First-principles data

## TaMoS₃Se in Cm, No. 8, isolated sheet, 1 monolayer
HISS results
density of electronic states g(E) within roughly 0.2 eV on either side of the Fermi level: 0.288 states/eV per atom

## IrCo in I41/amd, (001) surface, 5.6 Å film
HISS results
density of electronic states g(E) within roughly 0.2 eV on either side of the Fermi level: 0.370 states/eV per atom
spin polarisation in the vicinity of the Fermi level: -53.71 %
largest local magnetic moment (spin contribution): 2.193 μ_B